Calculated properties

Task: estimate the TASK result for interstitial-type H defect near the boundary of non-crystalline HfO₂ on non-crystalline Al₂O₃ (on the a-Al₂O₃ side, 1.0 Å from interface 1, bonds: 1 O at charge +1, 1 Al and 1 Hf at charge -1) (remark: one site in one model; shallow levels aren't counted).
Answer: equilibrium trap charge state with EF at Ev of a-HfO₂ 1 e and most stable charge state when EF lies at the CBM of a-HfO₂ -1 e